DFT results

## FePtNi10 [No. 12]
r²SCAN results
mean distance from Fe to its 12 nearest neighbours: 2.505 Å
mean distance from Pt to its 12 nearest neighbours: 2.527 Å